Computed values

When a free-standing (101) film of 5 cation layers cut from tetragonal (P42/nmc) ZrO2 (indexed on a 3.6 × 3.6 × 5.2 Å cell, with 1 NH3 taken up on each face per 45 Å² cell) is calculated with one-shot HSE06 on r2SCAN+rVV10 orbitals and geometries (remark: not checked against measurements; sensitive to the arrangement of H), the IE shift vs. bare film (from bulk E_v, avg. of both faces) is -1.44 eV. When an unsupported 8-cation-layer (101) slab cleaved from ferroelectric o-Hf₀.₅Zr₀.₅O₂ (Pca21) (spontaneous polarization along c, Hf/Zr/Hf/Zr plane sequence, 2 H₂O/37 Å² adsorbed on each face, 1 H⁺/37 Å² shifted from the + face to the − face) is calculated with one-shot HSE06 on r2SCAN+rVV10 orbitals and geometries (remark: not checked against measurements; sensitive to the arrangement of H), the IE shift vs. bare film (from bulk E_v, avg. of both faces) is -0.51 eV. When a free-standing (110) film of 2 cation layers cut from tetragonal (P42/nmc) HfO2 (indexed on a 3.6 × 3.6 × 5.2 Å cell, with 2 H2O taken up on each face per 26 Å² cell) is calculated with HSE06 on r2SCAN+rVV10 geometries (remark: not checked against measurements; the bare film was held to its symmetry; sensitive to the arrangement of H), the IE shift vs. bare film (from bulk E_v, avg. of both faces) is -1.91 eV. We ran one-shot HSE06 on r2SCAN+rVV10 orbitals and geometries on an isolated Al₂O₃(001) slab of 6 cation layers built from the θ phase (C2/m) (indexing cell 11.8 × 2.9 × 5.6 Å, surface cell 2×1, HF coverage per face: 2 per 34 Å²) (remark: not checked against measurements; sensitive to the arrangement of H) and found that its IE shift vs. bare film (from bulk E_v, avg. of both faces) is 0.06 eV.